DFT results

## HfO₂:(Gd,Ta) in the polar Pca2₁ phase, on 3.12% and 3.12% of cation sites respectively, zero external stress, one Hf₃₀GdTaO₆₄ SQS supercell, one domain, index 1 for the long axis and 3 for the polar axis, pointing along P relative to fluorite
r2SCAN+rVV10 results
remark: not checked against measurements
C44: 97 GPa
C55: 97 GPa
C66: 139 GPa

## Pca2₁ HfO₂ with 3.12% Co on cation sites, compensated by vacancies on 1.56% of O sites, zero external stress, one Hf₃₁CoO₆₃ SQS supercell, one domain, index 1 for the long axis and 3 for the polar axis, pointing along P relative to fluorite
LDA results
remark: not checked against measurements; the gap is narrow, which makes responses unsure
C44: 89 GPa
C55: 91 GPa
C66: 131 GPa

## Pca2₁ HfO₂ with 6.25% Sc on cation sites, compensated by vacancies on 1.56% of O sites, (001)-oriented film, ε = 0% (biaxial), one Hf₃₀Sc₂O₆₃ special quasirandom structure, monodomain, x1 along the long cell axis, x3 along P referenced to fluorite
r²SCAN results
remark: not checked against measurements
C44: 90 GPa
C55: 86 GPa
C66: 125 GPa

## polar orthorhombic (Pca21) Hf0.5Zr0.5O2 with S on 6.25% of the anion sites, zero external stress, one Hf₁₆Zr₁₆O₆₀S₄ SQS supercell, one domain, index 1 for the long axis and 3 for the polar axis, pointing along P relative to fluorite
r2SCAN+rVV10 results
remark: not checked against measurements
C44: 52 GPa
C55: 86 GPa
C66: 128 GPa

## Pca2₁ ZrO₂ with 6.25% La on cation sites, compensated by vacancies on 1.56% of O sites, (001)-oriented film, ε = 0% (biaxial), one Zr₃₀La₂O₆₃ special quasirandom structure, monodomain, x1 along the long cell axis, x3 along P referenced to fluorite
LDA results
remark: not checked against measurements
C44: 81 GPa
C55: 80 GPa
C66: 111 GPa

## polar orthorhombic (Pca21) ZrO2 with S on 3.12% of the anion sites, fully relaxed Zr₃₂O₆₂S₂ supercell, single-domain, x_1 along the long axis and x_3 along P, with P referenced to fluorite
HSE06 results
remark: not checked against measurements
C44: 77 GPa
C55: 83 GPa
C66: 120 GPa

## HfO₂:(In,Nb) in the polar Pca2₁ phase, on 6.25% and 6.25% of cation sites respectively, zero external stress, one Hf₂₈In₂Nb₂O₆₄ SQS supercell, one domain, index 1 for the long axis and 3 for the polar axis, pointing along P relative to fluorite
LDA results
remark: not checked against measurements
C44: 93 GPa
C55: 96 GPa
C66: 137 GPa

## HfO₂ in the polar orthorhombic phase (space group Pca2_1, No. 29) with uncompensated V_O on 3.12% of O sites, (111) thin film biaxially strained by +2%, Hf₃₂O₆₂ simulation cell, single-domain state, x_1 along the long axis, x_3 along P measured from fluorite
GGA-PBEsol results
remark: not checked against measurements
C44: 84 GPa
C55: 74 GPa
C66: 116 GPa

## Pca2₁ ZrO₂ with 6.25% Y on cation sites, compensated by vacancies on 1.56% of O sites, (001)-oriented film, ε = +3% (biaxial), one Zr₃₀Y₂O₆₃ special quasirandom structure, monodomain, x1 along the long cell axis, x3 along P referenced to fluorite
LDA results
remark: not checked against measurements
C44: 75 GPa
C55: 58 GPa
C66: 86 GPa

## polar orthorhombic (space group No. 29) Hf₀.₅Zr₀.₅O₂ co-substituted with Y (6.25% of cation sites) and Gd (6.25% of cation sites) plus compensating O-site vacancies (3.12% of O sites), zero external stress, one Hf₁₄Zr₁₄Y₂Gd₂O₆₂ SQS supercell, one domain, index 1 for the long axis and 3 for the polar axis, pointing along P relative to fluorite
r2SCAN+rVV10 results
remark: not checked against measurements
C44: 75 GPa
C55: 63 GPa
C66: 100 GPa

## polar o-HfO₂ co-doped with cation-site Al (6.25%) and anion-site F (3.12%), zero external stress, one Hf₃₀Al₂O₆₂F₂ SQS supercell, one domain, index 1 for the long axis and 3 for the polar axis, pointing along P relative to fluorite
r²SCAN results
remark: not checked against measurements
C44: 80 GPa
C55: 71 GPa
C66: 116 GPa

## polar orthorhombic HfO₂ (space group 29) with a cation-site Si fraction of 6.25%, (111)-oriented film, ε = -1% (biaxial), one Hf₃₀Si₂O₆₄ special quasirandom structure, monodomain, x1 along the long cell axis, x3 along P referenced to fluorite
LDA results
remark: not checked against measurements
C44: 88 GPa
C55: 74 GPa
C66: 112 GPa